First-principles data

## Rb2MgMnF6 (P4/mmm), (001) biaxial strain, ε = +1%
MACE-MPA-0 (machine-learned potential) results
remark: not the ground state
E(ε) − E(0): 1.065 meV per atom
mean in-plane stress (negative in compression): 1.099 GPa